DFT results

a test of r²SCAN+U's magnetic order (no splitting calculated) run on iron(II) chromate (FeCrO₄) [No. 109] finished: HSE06 mean altermagnetic band splitting = 0.000 eV
DFT (r2SCAN) run on RuSr₃Sb₃ [No. 1] finished: net magnetic moment μ = 0.00 Bohr magnetons per atom
r²SCAN+rVV10 run on Ge₃S₅ [No. 12] finished: theoretical direct gap E_g^dir = 2.21 eV
DFT (r2SCAN) run on NaSb₂Si₂O₆N [No. 155] finished: net magnetic moment μ = 0.00 Bohr magnetons per atom
DFT (r2SCAN) run on Ga2ZrO5 [P2/c] finished: theoretical direct gap E_g^dir = 3.51 eV
DFT (r2SCAN) run on MgCo3Zn2 [C2/m] finished: theoretical bandgap energy = 0.00 eV
DFT (r2SCAN) run on Ag₃Co₃Y [No. 63] (remark: the magnetic order is undecided) finished: magnetic polarization J = 0.54 T, magnitude of the spin polarization at the Fermi level = 39 %, magnetic energy difference ΔE = E_other − E_FM (lowest-energy other order) = 0.0 meV per magnetic atom
PBEsol+DMFT at 600 K with a fixed double counting run on Nb₄TiS₈ [No. 160], double counting: fixed, bands: pbesol, kelvin: 600 finished: magnetic-ion contribution to the states at the poorer edge of the DMFT gap (0 if there is no gap or a wide band sets it) = 0.00 %
r²SCAN+U run on Cu₄O₆SeF₂ [No. 5] finished: net magnetic moment μ = 0.00 Bohr magnetons per atom
DFT (r2SCAN) run on BP₃N₆ [No. 5] finished: formation energy = -0.28 eV per atom
DFT (r2SCAN) run on aragonite calcium carbonate, (011) surface finished: surface energy = 0.56 J/m2; vs experiment: CaCO3 (R-3c): surface energy 0.23 J/m² (experimental)
DFT (r2SCAN) run on Li2IrTeSe5 [P-1] finished: net magnetic moment μ = 0.00 Bohr magnetons per atom
DFT (r2SCAN) run on Ti₂ZrFe₂Ra₃Ge₂N₆ [No. 129] (remark: the magnetic order is undecided) finished: net magnetic moment μ = 0.00 Bohr magnetons per atom
PBEsol+DMFT at 600 K with a fixed double counting, paramagnetic run on GaCo₆Ge [No. 187], double counting: fixed, bands: pbesol, kelvin: 600 finished: paramagnetic DMFT band gap = 0.0 eV, m*/m_DFT from DMFT = 2.05, coefficient of the T-linear electronic heat capacity per formula unit in DMFT = 86.9 mJ/(mol K²), maximum single-axis long-lived local moment of the paramagnetic phase from DMFT = 0.65 μB, largest instantaneous local magnetic moment along one axis from DMFT = 1.54 μB
DFT (r2SCAN) run on Hg2S2O7 [C2] finished: formation energy = -1.08 eV per atom
r²SCAN+rVV10 run on HfFeNS₂ [No. 166] finished: formation energy = -1.18 eV per atom